Task: estimate the GGA-PBEsol result for Mg diffusion along the Cu(111)/β-Si3N4(0001) coincidence interface (9:1 coincidence cell, rotation angle 0°, Si3N4 strained by -0.3% and -0.3%) (remark: the same calculation in r2SCAN missed its lab check; an idealized interface).
Answer: ΔE_sub of Mg relative to the most stable Mg state there 0.00 eV and ΔE(Mg_Cu–V_Cu) vs. the lowest-energy Mg configuration there 0.27 eV